With DFT-r2SCAN, we obtain for Ba2AuP (P21/m) a magnetic moment of 0.00 μB/atom.

With PBE0, we obtain for MgB2O4 (Pbcn) a magnetic moment of 0.00 μB/atom.

With DFT-r2SCAN, we obtain for cubic SrF₂ a magnetic moment of 0.00 μB/atom.

With DFT-PBE, we obtain for KLiAlF5 (Cmcm) a magnetic moment of 0.00 μB/atom.

With DFT-r2SCAN, we obtain for Ar2NaSbF6 (Fm-3m) a magnetic moment of 0.00 μB/atom.

Calculations on MoNCl (Pmmn) with r2SCAN+D4 yield a magnetic moment of 0.00 μB/atom.

With DFT-r2SCAN, we obtain for Li₃Ni₄Ge₂ (P-3m1) (remark: the magnetic order is undecided) a magnetic moment of 0.05 μB/atom.

With r2SCAN+U, we obtain for La₂Ni₂O₅ (C2/c) a magnetic moment of 0.00 μB/atom.